ordered Cu$_{2}$Cd$_{0.5}$Hg$_{0.5}$SnTe$_{4}$ (Amm2)
functional: LDA
remark: doubtful: it includes the strain energy of another functional's geometry
energy of mixing from Cu2CdSnTe4 and Cu2HgSnTe4 in the I-42m structure: -0.064 meV/atom